At the PBEsol level, trigonal Ag-Pd-Au-Sn compound AgPd$_{2}$AuSn$_{2}$ (P$\bar{3}$m1) shows a wavenumber of the lowest-lying optical phonon at the Brillouin zone centre (negative if imaginary) of 36.51 cm-1. According to PBE, tetragonal LaSi$_{2}$TaO$_{8}$ (I$\bar{4}$m2) has a wavenumber of the lowest-lying optical phonon at the Brillouin zone centre (negative if imaginary) of 101.0 cm-1, a mean high-frequency relative permittivity of 4.268, a zero-frequency electronic refractive index (directional average) of 2.066 and an extraordinary minus ordinary refractive index of 0.084. According to PBEsol, L10 PdNi has a wavenumber of the lowest-lying optical phonon at the Brillouin zone centre (negative if imaginary) of 194.5 cm-1. According to MACE-MPA-0+D3(BJ) (machine-learned potential), monoclinic CuInSSe (Cc) has a wavenumber of the lowest-lying optical phonon at the Brillouin zone centre (negative if imaginary) of 59.33 cm-1.